| compound | case | method | remark | result |
|---|---|---|---|---|
| amorphous SiO2 with 4.1 OH per 100 Å² of surface | reaction C6H15OSi* + H* → C6H16OSi at a full inhibitor layer of (tert-butyl)(dimethylamino)dimethylsilane (bound by SiMe2(tBu)(NMe2) + H* → SiC6H15* + C2H7N; 2.1 per nm²), supercell area of 1.45 nm² | r2SCAN+rVV10 | one patch of a glass that a learned potential made; the slab has a lower form | O–Si bond length of the newly formed bond in the product 1.65 angstrom |
| bare Si(001)-(2×1) surface with rebonded SB steps | reaction H2O(g) → OH* + H* (dissociative adsorption) at the two atoms of the upper terrace's last dimer (bare Si and bare Si), surface supercell of 4.73 nm² | r2SCAN+rVV10 | the steps were kept buckled, though a level form with spins is lower in some methods | length of the newly formed O-Si bond in the product 1.65 angstrom; length of the newly formed H-Si bond in the product 1.49 angstrom |
| a-Si3N4 with 4.3 NH2/nm² and 4.3 NH/nm² | reaction C5HF6O2* + H2O → Hhfac + OH* at a full inhibitor layer of hexafluoroacetylacetone (enol) (bound by Hhfac + NH2* → C5HO2F6* + NH3; 1.7 per nm²), supercell area of 1.16 nm² | r2SCAN+rVV10 | its edge-sharing tetrahedra may be unusually reactive; one patch of a glass that a learned potential made; the slab has a lower form | O–Si bond length of the newly formed bond in the product 1.63 angstrom |